First-principles data

At the vdW-DF-cx level, Li2CrOBr5 in Cm (remark: doubtful: it includes the strain energy of another functional's geometry) shows a formation energy of -1.35 eV/atom.

At the RPA@r2SCAN level, VTaC in R3m shows a formation energy of -0.46 eV/atom.

At the HSE06 level, Ir2Zn3 in R-3m shows a formation energy of -0.10 eV/atom.

According to r2SCAN, InSn3C3N in Pm has a formation energy of 0.51 eV/atom.

According to RPA@r2SCAN, Ti3PtB4 in Pmmm has a formation energy of -0.99 eV/atom.

According to PBEsol, Hf2Ti2As in P-3m1 has a formation energy of -0.18 eV/atom.

According to HSE06, Al2B in P-3m1 has a formation energy of 0.01 eV/atom.

According to r2SCAN, Ba2GeSe4 in P21/m has a formation energy of -1.60 eV/atom.

At the vdW-DF-C09 level, Pd3B2 in R-3c shows a formation energy of -0.16 eV/atom.

According to SCAN+rVV10, V2Al in Cmcm has a formation energy of -0.19 eV/atom.

According to LDA, KZnP in P4/nmm (remark: doubtful: it includes the strain energy of another functional's geometry) has a formation energy of -0.45 eV/atom.

At the r2SCAN level, Ni2AuSn in I4/mmm shows a formation energy of -0.04 eV/atom.

At the SevenNet-0 (machine-learned potential) level, Rb2PdF2IBr in Pm shows a formation energy of -1.61 eV/atom.

According to mBEEF, FrNa4Br5 in Immm has a formation energy of -1.80 eV/atom.

At the LDA level, InSbSe2 in R-3m (remark: doubtful: it includes the strain energy of another functional's geometry) shows a formation energy of -0.27 eV/atom.

According to MS2, TaAg3 in P-6m2 has a formation energy of 0.16 eV/atom.

At the r2SCAN level, W2RhAl in I4/mmm shows a formation energy of -0.19 eV/atom.

At the TM level, Hf3TiPd2 in P4mm shows a formation energy of -0.46 eV/atom.

At the r2SCAN level, Ga2Al5As2Sb5 in R3m shows a formation energy of -0.32 eV/atom.

At the LDA level, CaRuN in P42/mmc shows a formation energy of -0.66 eV/atom.

At the HSE06 level, CsRb2K2H5 in C2/m shows a formation energy of -0.19 eV/atom.

At the SCAN level, GeSiO4 in C2221 (remark: doubtful: it includes the strain energy of another functional's geometry) shows a formation energy of -2.38 eV/atom.

At the vdW-DF2 level, LaAuCuGa in R3m (remark: doubtful: it includes the strain energy of another functional's geometry) shows a formation energy of -0.38 eV/atom.

According to r2SCAN+rVV10, tellurium dioxide (TeO2) in Pmc21 has a formation energy of -1.14 eV/atom. When TeO2 (P41212) is measured, the formation enthalpy is -1.12 eV/atom (298 K).

At the HSE06 level, LiBiH6 in P312 shows a formation energy of 0.51 eV/atom.

At the HSE06 level, Cd5Sn3Se8 in R-3m shows a formation energy of -0.52 eV/atom.

According to HSE06, Hf6Ag5Au in Cmm2 has a formation energy of -0.19 eV/atom.

At the RPA@r2SCAN level, Hf2TiAl in P4/mmm shows a formation energy of -0.21 eV/atom.

According to MACE-MPA-0 (machine-learned potential), K3AgCl4 in Cmmm (remark: doubtful: it relaxed to a cell whose proportions differ from the given one's by over 8%) has a formation energy of -1.66 eV/atom.

According to r2SCAN, MgCa3O4 in P-43m has a formation energy of -2.89 eV/atom.

At the LDA level, LiCaCoH6 in F-43m shows a formation energy of -0.61 eV/atom.

According to r2SCAN, PdTl2F6 in Fm-3m has a formation energy of -1.80 eV/atom.